Computed values

| formula | space group | system | theory | remark | result |
|---|---|---|---|---|---|
| RuV₅ | No. 65 | - | LDA | - | power reflection coefficient at 589 nm 60.99 %; refractive index n (λ = 589 nm) 3.716; imaginary part of the refractive index at 589 nm 3.982; refractive index n (λ = 193 nm) 0.926; imaginary part of the refractive index at 193 nm 2.559 |
| Zn₂Li₄SiGeS₈ | No. 5 | - | r²SCAN | - | power reflection coefficient at 589 nm 15.81 %; refractive index n (λ = 589 nm) 2.320; imaginary part of the refractive index at 589 nm 0.000; refractive index n (λ = 193 nm) 2.412; imaginary part of the refractive index at 193 nm 1.655 |
| Cs2LiAgBr2Cl2 | Pmm2 | - | N12 | - | power reflection coefficient at 589 nm 8.567 %; refractive index n (λ = 589 nm) 1.828; imaginary part of the refractive index at 589 nm 0.000; refractive index n (λ = 193 nm) 2.451; imaginary part of the refractive index at 193 nm 0.557 |
| TiHf₂N₂ | No. 12 | - | GGA-PBEsol | - | power reflection coefficient at 589 nm 51.21 %; refractive index n (λ = 589 nm) 2.798; imaginary part of the refractive index at 589 nm 2.918; refractive index n (λ = 193 nm) 1.926; imaginary part of the refractive index at 193 nm 1.661 |
| PbZn₃Se₄ | No. 221 | - | GGA-PBEsol | - | power reflection coefficient at 589 nm 51.54 %; refractive index n (λ = 589 nm) 3.510; refractive index n (λ = 193 nm) 1.127; imaginary part of the refractive index at 193 nm 1.864 |
| C15 Mo₂Zr | - | - | GGA-PBEsol | - | power reflection coefficient at 589 nm 66.15 %; refractive index n (λ = 589 nm) 4.355; imaginary part of the refractive index at 589 nm 4.773; refractive index n (λ = 193 nm) 1.015; imaginary part of the refractive index at 193 nm 2.884 |
| CdZn₂CuSc₃Si₂ | No. 38 | - | r²SCAN | - | power reflection coefficient at 589 nm 53.17 %; refractive index n (λ = 589 nm) 4.059; imaginary part of the refractive index at 589 nm 3.013; refractive index n (λ = 193 nm) 1.283; imaginary part of the refractive index at 193 nm 2.440 |
| SnBa₂TeS₆ | No. 31 | - | HSEsol | doubtful: the result may have an error that comes from the set-up or the analysis | power reflection coefficient at 589 nm 34.10 %; refractive index n (λ = 589 nm) 3.606; imaginary part of the refractive index at 589 nm 0.821; refractive index n (λ = 193 nm) 1.869; imaginary part of the refractive index at 193 nm 2.184 |
| Ag₆Zn₅Li₃ | No. 38 | - | r²SCAN | - | power reflection coefficient at 589 nm 86.37 %; refractive index n (λ = 589 nm) 0.654; imaginary part of the refractive index at 589 nm 4.058; refractive index n (λ = 193 nm) 0.799; imaginary part of the refractive index at 193 nm 1.508 |
| Co₄CrMn₇Ge₄ | No. 215 | - | GGA-PBEsol | doubtful | power reflection coefficient at 589 nm 66.01 %; refractive index n (λ = 589 nm) 4.843; imaginary part of the refractive index at 589 nm 4.780; refractive index n (λ = 193 nm) 1.722; imaginary part of the refractive index at 193 nm 1.951 |
| SnPtTe2S2 | P-1 | - | LDA | - | power reflection coefficient at 589 nm 51.51 %; refractive index n (λ = 589 nm) 3.909; imaginary part of the refractive index at 589 nm 2.854; refractive index n (λ = 193 nm) 1.317; imaginary part of the refractive index at 193 nm 2.007 |
| In2AlPSb2 | Pm | - | GGA-PBEsol | - | power reflection coefficient at 589 nm 41.97 %; refractive index n (λ = 589 nm) 4.265; imaginary part of the refractive index at 589 nm 1.296; refractive index n (λ = 193 nm) 0.812; imaginary part of the refractive index at 193 nm 2.176 |
| TaNbVN3 | P3m1 | C substituting for N (next to 3 Nb and 3 Ta), 8.33% C | r²SCAN | - | power reflection coefficient at 589 nm 46.34 %; refractive index n (λ = 589 nm) 4.382; imaginary part of the refractive index at 589 nm 1.923; refractive index n (λ = 193 nm) 2.434; imaginary part of the refractive index at 193 nm 2.373 |
| Cd₁₁AlFe₂ | No. 8 | - | r²SCAN | - | power reflection coefficient at 589 nm 69.10 %; refractive index n (λ = 589 nm) 2.793; imaginary part of the refractive index at 589 nm 4.666; refractive index n (λ = 193 nm) 0.356; imaginary part of the refractive index at 193 nm 1.691 |
| molybdenum digermanide (MoGe₂) | No. 180 | - | LDA | - | power reflection coefficient at 589 nm 58.58 %; imaginary part of the refractive index at 589 nm 3.489; refractive index n (λ = 193 nm) 1.615; imaginary part of the refractive index at 193 nm 3.584 |
| Ag₃Ta | No. 123 | - | MN12-L | - | power reflection coefficient at 589 nm 58.62 %; refractive index n (λ = 589 nm) 2.833; imaginary part of the refractive index at 589 nm 3.563; refractive index n (λ = 193 nm) 1.187; imaginary part of the refractive index at 193 nm 1.798 |
| germanium(IV) sulfide (GeS₂) | No. 137 | Mn_Ge, site fraction 1/8 | rev-vdW-DF2 | doubtful | power reflection coefficient at 589 nm 27.05 %; refractive index n (λ = 589 nm) 3.012; imaginary part of the refractive index at 589 nm 0.648; refractive index n (λ = 193 nm) 1.905; imaginary part of the refractive index at 193 nm 1.729 |
| ordered Hf₀.₅Ti₀.₅N | No. 141 | - | r²SCAN | - | power reflection coefficient at 589 nm 84.11 %; refractive index n (λ = 589 nm) 0.405; refractive index n (λ = 193 nm) 2.396; imaginary part of the refractive index at 193 nm 1.439 |
| AgAsSe | Pnma | - | GGA-PBEsol | - | power reflection coefficient at 589 nm 38.76 %; imaginary part of the refractive index at 589 nm 1.585; refractive index n (λ = 193 nm) 1.967; imaginary part of the refractive index at 193 nm 1.783 |
| ZrTiNi4Si12 | C2/m | - | r²SCAN | - | power reflection coefficient at 589 nm 51.08 %; refractive index n (λ = 589 nm) 3.696; imaginary part of the refractive index at 589 nm 2.858; refractive index n (λ = 193 nm) 1.695; imaginary part of the refractive index at 193 nm 2.737 |